HSE06 hybrid DFT predicts that rhombohedral CoNi₃GeSi₃ (space group No. 146) ((0001) biaxial strain, ε = +1.5%) has an average volume per atom of 11.4 Å³ per atom. r2SCAN meta-GGA gives monoclinic NbTaCu₂Al₄ (space group No. 5) an average Ta-site bond length (12 nearest neighbors) of 2.777 Å.